Calculated properties

compound; symmetry; system; experiment; theory; elastic Debye temperature [K]
WMoSiGe3; Amm2; 1 + 1 superlattice; -; PET-MAD-S 1.6 (machine-learned potential); 507.8
VGa2PO8; P-4; 1 + 1 superlattice; -; PBEsol; 256.4
intermetallic HfTiIr; Imma; -; -; PET-OMat-S (machine-learned potential); 306.1
Pb3SnTe4 (lead tin telluride); C2/m; -; -; SevenNet-0 (machine-learned potential); 173.3
Pb3Se2I2; C2/m; -; -; PET-MAD-S 1.6 (machine-learned potential); 110.5
intermetallic Sr2AgHgBi2; P3m1; 2 + 2 superlattice; -; r2SCAN; 158.3
palladium silicide; Fm-3m; -; Pd2Si (P-62m): Debye temperature 337 K (calorimetric, low-temperature specific heat); PET-OMat-S (machine-learned potential); 274.3
intermetallic BaAuGa; Pnma; -; -; PET-MAD-S 1.6 (machine-learned potential); 148.5